Formula & System & Method & Closest approach of the molecule's Hf to any inhibitor H atom [Å] & Height of the precursor Hf atom above the topmost heavy atom of the undisturbed layer [Å] & sum of the Bader net atomic charges over the adsorbed molecule [e] \\
\hline
Cu (111), bare & tetrakis(dimethylamido)hafnium adsorbed on a full inhibitor layer of isopropanol (bound by iPrOH → C3H7O* + ½ H2; 3.4 per nm²), less one molecule per cell,, slab cell with a surface area of 1.48 nm² & r2SCAN+rVV10 & 2.98 & 2.2 & -0.01 \\
W (110), bare & HfCl4 adsorbed on a full inhibitor layer of 1-octanethiol (bound by OctSH → C8H17S* + ½ H2; 6.1 per nm²), less one molecule per cell,, slab cell with a surface area of 1.48 nm² & r2SCAN+rVV10 & 3.14 & 1.5 & -0.05 \\
0.25 ML O(hcp)/Ru(0001) in the (2×2) phase & tetrakis(dimethylamido)hafnium adsorbed on a full inhibitor layer of (dimethylamino)trimethylsilane (bound by SiMe3(NMe2) → SiC3H9* + C2H6N*; 1.1 per nm²), slab cell with a surface area of 1.76 nm² & r2SCAN+rVV10 & 3.10 & 1.9 & 0.01 \\